Relaxed structures from a DFT study of interstitial H at the P core of the 30° Shockley partial in InP (F-43m)

They can include metastable forms and reference structures, such as a clean host or a free molecule. Learned potentials proposed many of the starting structures, and made any amorphous part.

The defect in the dipole's cell (HIn288P288, charge +1), relaxed in r2SCAN:
577
Lattice="22.3452 -20.4671 0.9988 21.172 20.4671 -0.9253 0 0 16.707" pbc="T T T"
P 13.01 9.784 -0.402
P 27.522 9.788 -0.252
In 15.437 10.622 -0.274
In 29.917 10.664 -0.337
P 15.467 13.19 -0.254
In 17.961 3.83 -0.15
P 17.898 6.386 -0.224
P 25.149 6.378 -0.186
In 20.313 7.227 -0.187
In 27.548 7.239 -0.25
P 20.29 9.784 -0.206
In 22.702 10.634 -0.2
P 22.709 13.19 -0.164
In 17.894 14.035 -0.174
In 25.118 14.049 -0.197
P 22.814 2.968 -0.099
In 25.211 3.826 -0.125
P 17.963 16.597 -0.082
P 25.158 16.602 -0.116
In 20.393 17.464 -0.058
In 15.77 0.429 0.028
In 22.949 0.416 0.04
P 13.401 -0.434 0.126
In 28.002 -2.998 0.247
In 13.496 -2.987 0.264
P 30.528 -7.242 0.397
P 32.968 -3.76 0.376
In 11.165 -6.46 0.47
In 32.946 -6.356 0.489
P 11.154 -3.938 0.505
P 8.746 -7.266 0.624
In 6.389 -2.98 0.759
In 35.418 -3.025 0.808
P 6.488 -0.43 0.954
In 4.133 0.439 0.977
P 42.937 -0.443 1.109
P 35.718 -0.458 1.179
In 40.554 0.43 1.169
P 4.419 2.988 1.246
In 6.879 3.798 1.333
P 6.929 6.367 1.431
In 35.995 3.936 1.469
P 35.984 6.465 1.538
In 33.555 0.676 1.583
In 9.366 7.187 1.618
P 11.885 2.911 1.741
P 33.572 3.157 1.695
In 31.149 7.297 1.714
P 31.138 9.835 1.736
In 11.796 10.651 1.669
P 9.815 -0.588 1.774
In 14.287 3.81 1.85
P 14.246 6.374 1.767
P 28.764 6.404 1.838
P 16.656 9.783 1.824
In 26.311 10.634 1.842
In 28.797 3.857 1.881
P 21.526 6.376 1.908
In 16.666 7.221 1.853
In 23.932 7.227 1.899
P 23.905 9.78 1.886
In 19.077 10.628 1.88
P 19.098 13.188 1.914
P 26.308 13.184 1.878
In 21.515 14.044 1.932
P 19.183 2.975 1.957
P 26.423 2.969 1.971
In 21.59 3.821 1.976
P 21.575 16.602 2.023
In 23.994 17.472 1.995
P 24.195 -0.443 2.126
P 31.393 -0.436 2.097
In 19.325 0.424 2.125
In 26.587 0.419 2.104
In 21.951 -16.617 2.246
P 16.924 -0.424 2.16
In 12.067 0.368 2.183
P 19.534 -17.48 2.285
P 22.013 -14.06 2.332
In 24.433 -13.211 2.344
P 19.59 -7.231 2.35
In 22.001 -6.39 2.339
P 21.936 -3.836 2.263
In 17.079 -2.976 2.286
In 24.346 -2.996 2.278
In 17.225 -13.171 2.382
P 24.452 -10.65 2.373
P 17.21 -10.626 2.415
In 19.621 -9.784 2.369
In 26.875 -9.814 2.423
P 26.867 -7.248 2.39
In 14.743 -6.376 2.43
P 14.681 -3.824 2.376
P 29.254 -3.834 2.37
In 31.682 -2.998 2.426
In 12.372 -9.783 2.548
In 29.288 -6.406 2.467
P 31.729 -10.698 2.567
P 12.346 -7.238 2.58
P 34.162 -7.232 2.607
In 9.92 -2.954 2.561
In 7.537 -6.426 2.724
In 36.597 -6.421 2.824
P 7.555 -3.892 2.808
P 36.648 -3.847 2.908
In 39.098 -3.015 3.004
In 7.901 0.404 3.027
P 2.989 -0.435 3.087
In 0.603 0.432 3.149
P 39.293 -0.451 3.225
In 36.941 0.478 3.296
P 8.113 2.948 3.439
P 37.109 3.017 3.55
In 34.784 7.285 3.647
P 10.585 6.312 3.737
In 10.572 3.724 3.753
In 32.327 3.951 3.803
P 32.366 6.476 3.794
In 13.001 7.202 3.836
P 13.009 9.781 3.777
In 29.925 10.665 3.834
In 27.545 7.249 3.928
P 27.525 9.797 3.923
In 15.432 10.628 3.902
P 15.458 13.198 3.924
P 15.529 2.966 3.971
P 29.993 3.004 3.985
In 17.948 3.814 4.031
In 25.207 3.829 4.049
P 17.889 6.373 3.954
P 25.149 6.381 3.986
In 20.306 7.22 3.991
P 20.288 9.778 3.971
In 22.701 10.632 3.978
P 22.715 13.189 4.013
In 17.886 14.036 4.001
In 25.125 14.051 3.98
P 22.814 2.968 4.07
P 17.944 16.599 4.093
P 25.176 16.608 4.069
In 20.373 17.462 4.115
P 27.789 -0.455 4.218
P 20.578 -0.439 4.197
In 15.658 0.417 4.23
In 22.968 0.417 4.193
In 30.143 0.47 4.16
P 23.136 -17.477 4.332
In 25.565 -16.621 4.338
In 20.714 -2.99 4.34
In 18.358 -16.604 4.383
P 25.633 -14.062 4.435
In 20.814 -13.2 4.424
P 23.217 -7.242 4.434
In 18.376 -6.39 4.438
P 18.314 -3.838 4.362
P 25.578 -3.846 4.384
In 27.995 -3.009 4.434
P 13.239 -0.433 4.355
P 18.398 -14.05 4.462
In 28.063 -13.226 4.506
P 28.091 -10.659 4.524
P 20.821 -10.643 4.456
In 16.003 -9.788 4.511
In 23.238 -9.8 4.457
P 15.972 -7.241 4.496
In 25.635 -6.407 4.467
In 13.466 -2.978 4.468
P 13.599 -10.647 4.6
In 30.518 -9.82 4.635
P 30.526 -7.24 4.578
P 32.97 -3.771 4.576
In 11.118 -6.356 4.665
In 32.947 -6.367 4.674
P 11.061 -3.788 4.698
P 8.737 -7.26 4.8
In 6.421 -3.007 4.925
In 35.419 -3.012 4.998
P 6.652 -0.447 5.099
In 4.246 0.432 5.164
P 42.866 -0.442 5.271
In 40.483 0.435 5.337
P 35.689 -0.442 5.362
P 4.433 2.987 5.426
In 6.875 3.828 5.502
P 6.927 6.389 5.608
In 35.985 3.929 5.672
P 35.979 6.459 5.727
In 9.364 7.197 5.794
In 11.796 10.653 5.847
In 33.532 0.677 5.886
P 11.836 2.879 5.926
P 33.559 3.16 5.891
P 14.231 6.351 5.948
In 31.141 7.295 5.895
P 31.135 9.831 5.907
In 14.267 3.782 6.031
P 28.756 6.404 6.011
In 16.655 7.208 6.028
P 16.65 9.773 5.996
In 26.31 10.627 6.021
P 19.196 2.973 6.129
P 26.408 2.966 6.143
In 28.779 3.86 6.077
P 21.53 6.374 6.083
In 23.936 7.224 6.076
P 23.905 9.776 6.063
In 19.071 10.621 6.055
P 19.093 13.183 6.085
P 26.302 13.176 6.061
In 21.51 14.04 6.105
In 21.601 3.821 6.152
P 21.564 16.599 6.189
In 23.977 17.475 6.163
P 24.164 -0.451 6.298
P 16.985 -0.44 6.269
P 31.361 -0.45 6.282
In 19.371 0.422 6.268
In 26.545 0.416 6.28
In 21.936 -16.615 6.423
P 21.931 -3.842 6.44
In 17.106 -2.99 6.444
P 19.515 -17.479 6.465
P 22.003 -14.058 6.509
In 24.424 -13.207 6.521
In 19.618 -9.789 6.548
P 19.587 -7.237 6.528
In 21.997 -6.396 6.517
P 14.719 -3.864 6.515
In 24.339 -3.002 6.456
In 12.102 0.383 6.537
In 17.22 -13.176 6.565
P 17.207 -10.63 6.594
P 24.446 -10.648 6.55
In 26.87 -9.814 6.605
P 26.861 -7.249 6.57
In 14.763 -6.412 6.591
P 29.245 -3.838 6.555
In 31.673 -3.008 6.626
P 31.728 -10.692 6.744
In 12.381 -9.826 6.692
P 12.369 -7.288 6.684
In 29.283 -6.409 6.651
P 34.162 -7.233 6.79
In 7.533 -6.449 6.909
In 9.933 -3.105 6.911
In 36.592 -6.407 7.006
P 7.53 -3.908 7.011
P 36.635 -3.833 7.102
In 39.086 -3.009 7.185
P 2.962 -0.429 7.209
In 0.578 0.436 7.277
In 7.667 0.436 7.284
P 39.265 -0.446 7.41
In 36.896 0.463 7.539
P 8.087 2.959 7.608
P 37.095 3.01 7.747
P 9.929 -0.635 7.758
In 34.772 7.285 7.838
In 10.562 3.729 7.947
P 10.576 6.313 7.912
In 32.32 3.953 8.012
P 32.352 6.482 7.969
In 12.997 7.202 8.014
P 13.007 9.779 7.954
In 29.915 10.642 8.012
P 15.561 2.97 8.139
P 17.898 6.383 8.127
In 27.546 7.232 8.114
P 20.287 9.78 8.146
P 27.518 9.78 8.102
In 15.432 10.625 8.075
P 15.462 13.193 8.093
P 29.981 2.999 8.156
In 17.972 3.83 8.2
In 25.213 3.821 8.237
P 25.148 6.373 8.166
In 20.314 7.224 8.166
In 22.7 10.628 8.154
P 22.701 13.183 8.189
In 17.889 14.035 8.174
In 25.109 14.036 8.158
P 25.129 16.589 8.242
In 30.094 0.459 8.329
P 22.818 2.964 8.252
P 17.952 16.596 8.26
In 20.378 17.465 8.289
P 27.739 -0.457 8.377
P 20.568 -0.436 8.382
In 15.864 0.434 8.37
In 22.963 0.413 8.38
P 23.129 -17.477 8.502
In 25.558 -16.617 8.51
P 18.313 -3.839 8.542
In 20.713 -2.988 8.519
P 13.528 -0.492 8.462
In 18.337 -16.608 8.567
P 18.393 -14.053 8.644
P 25.629 -14.059 8.608
In 20.807 -13.202 8.605
P 20.817 -10.646 8.635
In 23.233 -9.803 8.637
P 23.211 -7.246 8.613
In 18.375 -6.392 8.617
In 25.628 -6.41 8.647
P 25.567 -3.852 8.562
In 13.557 -3.045 8.627
In 27.98 -3.004 8.615
In 28.06 -13.228 8.69
P 28.089 -10.661 8.705
In 15.997 -9.794 8.693
P 15.971 -7.245 8.679
P 13.589 -10.641 8.78
In 30.516 -9.82 8.815
P 30.525 -7.242 8.758
In 11.184 -6.573 8.82
P 11.236 -4.062 8.834
P 32.976 -3.767 8.76
In 32.946 -6.357 8.854
P 8.744 -7.288 8.976
In 6.352 -3.014 9.108
In 35.418 -2.937 9.191
P 6.38 -0.454 9.271
P 42.906 -0.44 9.437
In 4.049 0.464 9.356
In 40.522 0.43 9.49
P 35.587 -0.388 9.571
P 4.407 2.999 9.607
In 6.868 3.815 9.692
P 6.923 6.377 9.792
In 35.926 3.902 9.865
P 35.974 6.443 9.908
P 9.971 -0.648 10.009
In 9.362 7.191 9.977
In 11.795 10.654 10.024
P 11.9 2.915 10.071
P 33.521 3.129 10.053
P 14.249 6.376 10.119
In 31.138 7.3 10.073
P 31.136 9.835 10.087
In 14.312 3.815 10.199
P 28.762 6.388 10.195
In 16.671 7.223 10.205
P 16.655 9.784 10.172
P 23.91 9.781 10.239
In 19.076 10.628 10.232
In 26.316 10.634 10.199
P 26.312 13.185 10.231
P 19.199 2.976 10.307
P 26.425 2.965 10.331
In 21.605 3.824 10.331
In 28.811 3.836 10.278
P 21.533 6.378 10.261
In 23.94 7.227 10.256
P 19.091 13.188 10.264
In 21.508 14.041 10.285
P 31.258 -0.464 10.389
P 21.557 16.599 10.371
In 23.97 17.467 10.352
P 17.005 -0.435 10.494
P 24.17 -0.448 10.485
In 12.256 0.399 10.462
In 19.389 0.427 10.475
In 26.557 0.413 10.47
P 19.518 -17.482 10.637
In 21.933 -16.616 10.599
P 21.928 -3.84 10.62
In 17.122 -2.987 10.635
In 24.337 -3 10.635
P 22.003 -14.06 10.686
In 17.209 -13.183 10.745
In 24.422 -13.212 10.701
P 24.443 -10.653 10.729
In 19.615 -9.79 10.726
P 26.853 -7.257 10.748
P 19.585 -7.237 10.708
In 21.995 -6.395 10.695
P 14.738 -3.864 10.728
P 29.225 -3.853 10.729
In 33.497 0.664 10.684
P 17.205 -10.634 10.774
In 26.866 -9.819 10.785
In 14.771 -6.414 10.779
In 29.273 -6.416 10.826
In 9.977 -3.125 10.822
In 31.638 -2.974 10.774
P 31.727 -10.696 10.922
In 12.39 -9.843 10.901
P 12.387 -7.311 10.918
P 34.164 -7.232 10.966
In 7.543 -6.43 11.078
P 7.564 -3.882 11.149
In 36.597 -6.411 11.172
In 7.79 0.399 11.224
P 36.657 -3.845 11.255
In 39.106 -3.014 11.357
P 2.925 -0.44 11.441
In 0.552 0.437 11.491
P 39.35 -0.462 11.569
In 36.97 0.383 11.649
P 8.147 2.908 11.76
P 37.098 2.96 11.906
In 34.779 7.286 12.014
In 10.611 3.714 12.108
P 10.588 6.303 12.084
P 13.009 9.781 12.129
In 32.378 3.997 12.174
P 32.352 6.519 12.156
In 13.004 7.204 12.189
In 29.924 10.663 12.189
P 15.553 2.974 12.319
P 30.043 2.968 12.342
P 17.899 6.382 12.305
P 25.155 6.378 12.344
In 20.315 7.226 12.343
In 27.553 7.241 12.286
P 20.291 9.784 12.323
P 27.526 9.791 12.278
In 15.434 10.626 12.251
In 22.704 10.636 12.33
P 15.46 13.193 12.268
In 25.126 14.054 12.332
P 22.821 2.969 12.431
In 17.968 3.824 12.379
In 25.217 3.824 12.412
P 22.715 13.193 12.364
In 17.886 14.033 12.356
P 17.948 16.593 12.447
P 25.179 16.61 12.411
In 15.752 0.426 12.541
In 30.125 0.394 12.522
In 20.372 17.461 12.473
P 13.361 -0.456 12.607
P 27.744 -0.458 12.584
P 20.587 -0.434 12.576
In 22.978 0.418 12.57
P 23.125 -17.475 12.681
In 18.321 -16.619 12.736
In 25.554 -16.615 12.7
P 25.563 -3.853 12.742
P 18.321 -3.836 12.732
In 20.721 -2.986 12.704
P 18.393 -14.061 12.819
P 25.629 -14.058 12.791
In 20.804 -13.204 12.781
P 20.815 -10.647 12.814
In 23.23 -9.802 12.814
P 23.209 -7.245 12.792
In 18.38 -6.388 12.799
In 25.626 -6.41 12.825
In 13.503 -3.011 12.794
In 27.976 -3.005 12.79
In 28.062 -13.231 12.875
P 28.093 -10.663 12.882
In 16.006 -9.787 12.874
P 15.978 -7.24 12.868
P 30.532 -7.237 12.93
P 32.987 -3.741 12.91
P 13.605 -10.646 12.976
In 30.52 -9.816 12.992
In 11.151 -6.431 12.977
In 32.948 -6.334 13.022
P 11.12 -3.881 12.965
P 8.744 -7.262 13.152
In 6.417 -2.977 13.272
In 35.455 -2.988 13.352
H 9.676 -0.639 13.397
P 6.627 -0.421 13.395
In 4.223 0.426 13.487
In 33.597 0.658 13.495
P 42.882 -0.447 13.638
In 40.507 0.43 13.691
P 35.839 -0.477 13.785
P 4.437 2.979 13.772
In 6.899 3.772 13.853
In 35.963 3.915 14.006
P 6.938 6.348 13.956
P 35.988 6.454 14.084
In 9.369 7.182 14.148
P 33.58 3.106 14.227
In 11.794 10.654 14.198
P 11.893 2.929 14.269
P 14.249 6.381 14.298
In 31.14 7.313 14.257
P 16.657 9.787 14.349
P 31.135 9.848 14.27
In 14.307 3.822 14.382
In 28.816 3.84 14.403
P 21.531 6.377 14.438
P 28.765 6.394 14.369
In 16.672 7.226 14.381
In 23.938 7.226 14.429
P 23.907 9.779 14.416
In 19.078 10.63 14.409
In 26.312 10.63 14.374
P 19.098 13.189 14.441
P 26.304 13.179 14.411
P 19.194 2.977 14.487
P 26.43 2.969 14.506
In 21.6 3.823 14.507
In 21.515 14.045 14.459
P 21.574 16.603 14.544
In 23.991 17.476 14.516
P 16.963 -0.427 14.648
P 31.496 -0.38 14.602
In 19.356 0.426 14.639
P 24.174 -0.444 14.68
In 12.242 0.426 14.724
In 26.561 0.418 14.661
P 19.517 -17.481 14.808
In 21.932 -16.614 14.776
P 21.93 -3.836 14.807
In 17.097 -2.978 14.805
In 24.34 -2.997 14.816
P 9.94 -0.638 14.797
P 22.005 -14.057 14.862
In 17.22 -13.174 14.918
In 24.424 -13.204 14.878
P 24.449 -10.645 14.904
In 19.619 -9.784 14.907
P 19.586 -7.231 14.893
P 26.868 -7.245 14.922
In 21.997 -6.391 14.876
P 14.706 -3.841 14.887
P 29.261 -3.827 14.894
In 31.675 -2.922 14.93
P 17.209 -10.626 14.958
In 26.874 -9.81 14.959
In 14.755 -6.392 14.951
In 29.29 -6.396 14.996
P 31.73 -10.702 15.095
In 12.378 -9.8 15.059
P 12.36 -7.26 15.06
P 34.162 -7.231 15.134
In 9.956 -3.155 15.142
In 7.532 -6.436 15.261
P 7.535 -3.897 15.347
In 36.6 -6.43 15.357
P 36.662 -3.866 15.444
In 39.103 -3.012 15.544
P 2.98 -0.431 15.561
In 0.595 0.434 15.642
In 7.771 0.4 15.637
P 39.351 -0.458 15.79
In 36.997 0.462 15.845
P 8.127 2.934 15.968
P 37.123 3.008 16.078
In 34.775 7.31 16.174
In 10.594 3.717 16.311
In 32.36 3.945 16.289
P 10.586 6.307 16.263
P 32.367 6.479 16.324
In 13.001 7.206 16.368
P 15.552 2.977 16.499
P 30.017 3.006 16.512
In 30.191 0.462 16.629
P 27.82 -0.444 16.745
P 20.549 -0.43 16.755
P 23.137 -17.476 16.851
In 18.358 -16.605 16.915
In 25.569 -16.622 16.861
P 18.296 -3.825 16.908
P 25.586 -3.841 16.916
In 20.701 -2.982 16.88
P 18.405 -14.051 16.994
P 25.636 -14.062 16.958
In 20.816 -13.198 16.959
In 28.071 -13.242 17.035
P 20.826 -10.642 16.989
In 15.993 -9.774 17.048
In 23.241 -9.797 16.991
P 15.957 -7.224 17.044
P 23.222 -7.239 16.967
In 18.365 -6.379 16.975
In 25.639 -6.401 16.997
P 28.095 -10.67 17.052
P 13.583 -10.613 17.148
In 30.519 -9.823 17.164
